Compound, Space group, System, Theory, Remark, Formation energy from the elements [eV atom⁻¹]
VW₈, "I4/mmm, tetragonal", -, r2SCAN, -, -0.05
NaLa₂TlSe₄, "P2/m, monoclinic", -, HSE06, -, -1.78
Zr₃MoCN₃, "P4/mmm, tetragonal", -, PBEsol, -, -1.32
Rh8Al5Ga3, P1, P1 order with 50% unlike pairs, r2SCAN, -, -0.86
Cs₃H₂F, "Cmmm, orthorhombic", -, r2SCAN, -, -1.12
CsLiTeBr₄Cl₂, "C2, monoclinic", -, PBEsol, -, -1.19
AgNiAl₂, "Pmma, orthorhombic", -, r2SCAN+rVV10, doubtful: it includes the strain energy of another functional's geometry, -0.32
CmS₂, "P2₁/m, monoclinic", -, r2SCAN, -, -1.89
LaYAl₂O₆, "P3̄m1, trigonal", -, MACE-MPA-0 (machine-learned potential), -, -3.29
C₁₈H₁₀Cl₂O₂Te₂, "P2₁/c, monoclinic", -, rVV10, -, -0.13
TbYIn2Al4, P4/mmm, -, r2SCAN, -, -0.45
V₂CrRh₅, "Cm, monoclinic", -, OFR2, doubtful: it includes the strain energy of another functional's geometry, -0.27
MgCdHg4Zn2Te8, Cm, -, PBEsol, -, -0.30
In₂BiS, "P4/mmm, tetragonal", -, PBEsol, -, -0.16
Ba₂Cr₄As₄N, "Pmmm, orthorhombic", FM, PBEsol, -, -0.56
Ta₂WCo₅, "Pmmm, orthorhombic", -, rMS-RPBEl, doubtful: it includes the strain energy of another functional's geometry, -0.10